Formula, System, Functional, Remark, Stable charge with the Fermi level at the VBM of 4H-SiC [e], Stable charge with the Fermi level at the CBM of 4H-SiC [e]
dangling bond of Si3≡C• type near the SiO2 interface with both polar faces of 4H-SiC (model 4), "distance from interface 2 1.0 Å, within 4H-SiC, (000-1) C-face in contact with SiO2", HSE, one site in one model; shallow levels aren't counted, 0.00, -1